rhombohedral NiMn15O32 (R-3m); r2SCAN+U; shortest Ni–O distance: 1.88 angstrom; shortest Mn–O distance: 1.90 angstrom
Ra3MnTa2O9 (P-3m1); HSE06; largest magnitude of the magnetisation integrated over one Mn-centred atomic sphere: 4.31 μ_B
tetragonal Mg2ZrGa (P4/mmm); r2SCAN; ⟨V_Bader⟩(Mg): 7.2 Å^3; ⟨V_Bader⟩(Zr): 25.4 Å^3; ⟨V_Bader⟩(Ga): 33.2 Å^3
cubic Fr2LuAgBr6 (Fm-3m); r2SCAN+rVV10; formation enthalpy: -1.78 eV per atom
monoclinic BaAu4Ge2 (C2/m); r2SCAN; Fermi-level DOS projected onto Ba 5d orbitals (per eV per Ba atom): 0.24; Fermi-level DOS projected onto Au 5d orbitals (per eV per Au atom): 0.053; Fermi-level DOS projected onto Ge 4s orbitals (per eV per Ge atom): 0.047; Fermi-level DOS projected onto Ge 4p orbitals (per eV per Ge atom): 0.29
tetragonal Y2ZrAs3 (I4/mmm); r2SCAN; bulk modulus K: 95 GPa
tetragonal ordered Hf2Sn0.5Ge0.5 (P4/mcc); r2SCAN; interband ε_2 averaged over 800–2500 nm: 24
hexagonal CrMn2 (P6_3/mmc); r2SCAN; mean atomic volume: 14.5 A^3/atom
monoclinic Cs2(OH)At (P2_1/m); r2SCAN+rVV10; shortest O–H distance: 0.97 angstrom; shortest Cs–O distance: 2.83 angstrom; shortest H–At distance: 3.51 angstrom
orthorhombic Ag3In3Ga8 (Immm); r2SCAN; smallest gallium–gallium separation d_min: 2.56 angstrom; shortest Ag–Ga distance: 2.75 angstrom; shortest Ag–In distance: 3.09 angstrom; shortest In–Ga distance: 3.13 angstrom
orthorhombic LaPd2Si (Cmcm); r2SCAN; λ at the reflectance dip: 560 nm; reflectance at the dip: 41 %
RbTl2VCl5 (Immm); r2SCAN+U+rVV10; mean atomic volume: 29.0 A^3/atom